crystal	system	functional	remark	result
gaseous MoCl5(NMe3)⁻	triplet, anion of: pentachloro(trimethylamine)molybdenum	ωB97M-V//ωB97X-D3(BJ)	the singlet is spin-contaminated, so the true gap is probably about twice this	ΔE(triplet → singlet) excluding zero-point energy 0.35 eV
gas-phase dissociative electron attachment e⁻ + ZrCl3(StBu) → ZrCl3 + StBu⁻	-	r2SCAN-D4//ωB97X-D3(BJ)	not checked against measurements	0 K thermochemical limit for the reaction 1.66 eV